{"formula": "NaMoReO6", "sg": "F-43m", "xc": "GGA-PBE", "computed band gap [eV]": 0.00}
{"formula": "NaIn₅Se₅S₃", "sg": "R3m, No. 160", "xc": "r²SCAN+rVV10", "volume [Å³/atom]": 25.0}
{"formula": "Na₄Si₅N₈", "sg": "P2₁2₁2, No. 18", "xc": "r²SCAN", "magnetic moment [Bohr magnetons per atom]": 0.00}
{"formula": "CaMnPH", "sg": "P4/nmm, No. 129", "xc": "r²SCAN+rVV10", "highest magnetic moment on any atom [μB]": 3.54, "μ_0M [T]": 0.00, "energy of the lowest non-ferromagnetic order relative to the ferromagnetic state [meV per magnetic atom]": -447}
{"formula": "CsTeO₃", "sg": "R3m, No. 160", "xc": "HSE", "computed band gap [eV]": 0.76}
{"formula": "α-NaVO₃", "xc": "DD-r²SCANH", "energy by which the lowest direct gap exceeds the band gap with the DD-r2SCANH functional [eV]": 0.03}
{"formula": "CsTiBr₃", "sg": "Cmcm, No. 63", "xc": "r²SCAN+rVV10", "ρ_calc [g/cc]": 4.47, "energy relative to competing phases [meV/atom]": -49, "E_coh per atom [eV per atom]": 3.74}
{"formula": "NaV2F5", "sg": "I4mm", "xc": "r²SCAN+U", "highest magnetic moment on any atom [μB]": 1.73, "μ_0M [T]": 0.00, "energy of the lowest non-ferromagnetic order relative to the ferromagnetic state [meV per magnetic atom]": -362.7}
{"formula": "Li₄VO₄F", "sg": "P2₁, No. 4", "xc": "HSE", "computed direct gap E_g^dir [eV]": 5.88}
{"formula": "K₂PdBr₃F₃", "sg": "P3m1, No. 156", "xc": "r²SCAN+rVV10", "magnetic moment [Bohr magnetons per atom]": 0.00}
{"formula": "Tl₇Fe₂F₁₁", "sg": "C2/m, No. 12", "xc": "r²SCAN+U", "computed direct gap E_g^dir [eV]": 1.59}
{"formula": "LiLuTeSe", "sg": "R3m", "xc": "HSE", "computed band gap [eV]": 1.83}
{"formula": "SrCrHO₂", "sg": "P4/mmm, No. 123", "xc": "GGA-PBE", "volume [Å³/atom]": 11.1}
{"formula": "CsAgSiCl₆", "sg": "P2₁, No. 4", "xc": "r²SCAN", "ρ_calc [g/cc]": 2.96, "energy relative to competing phases [meV/atom]": 18, "E_coh per atom [eV per atom]": 3.22}
{"formula": "TlOF", "sg": "Fddd, No. 70", "xc": "r²SCAN", "magnetic moment [Bohr magnetons per atom]": 0.00}
{"formula": "MnS₃", "sg": "R3̄, No. 148", "xc": "GGA-PBE", "formation energy from the elements [eV per atom]": -0.18}
{"formula": "Li₄Mg₃HgAs₄", "sg": "P4̄3m, No. 215", "xc": "r²SCAN", "volume [Å³/atom]": 19.8}
{"formula": "Fe₄Co₃Ga", "sg": "R3̄m, No. 166", "xc": "GGA-PBE", "volume [Å³/atom]": 11.7}
{"formula": "monoclinic Pm₂O₃", "case": "gap: HSE06, wavelength: 589, thickness: 500", "xc": "PBE with independent particles and HSE06's gap, at long wavelengths", "n(0) (IPA)": 2.05, "independent-particle birefringence Δn in the long-wavelength limit": 0.043}
{"formula": "calcite-type TiBO3", "sg": "R-3c", "xc": "GGA-PBE", "highest magnetic moment on any atom [μB]": 0.74, "μ_0M [T]": 0.24, "unsigned degree of spin polarisation at E_F [%]": 100, "energy of the lowest non-ferromagnetic order relative to the ferromagnetic state [meV per magnetic atom]": 33}
{"formula": "Sc2Pt5Be2Al", "sg": "P4/mbm", "xc": "GGA-PBEsol", "constant-volume pressure rise per kelvin at 300 K from DFT-PBEsol [MPa/K]": 4.91}
{"formula": "BaCuF₄", "sg": "Cmc2₁, No. 36", "xc": "GGA-PBE", "highest magnetic moment on any atom [μB]": 0.68, "μ_0M [T]": 0.00, "unsigned degree of spin polarisation at E_F [%]": 0.0, "energy of the lowest non-ferromagnetic order relative to the ferromagnetic state [meV per magnetic atom]": -2}
{"formula": "La2FeRhO6", "sg": "P21/c", "xc": "GGA-PBE", "ρ_calc [g/cc]": 7.06, "energy relative to competing phases [meV/atom]": -8, "E_coh per atom [eV per atom]": 6.05}
{"formula": "zinc-blende CdTe", "sg": "F4̄3m, No. 216", "experiment": "band gap = 1.56 eV (bulk), density = 5.85 g/cm³ (cubic)", "xc": "HSE", "computed direct gap E_g^dir [eV]": 1.49, "ρ_calc [g/cc]": 5.61}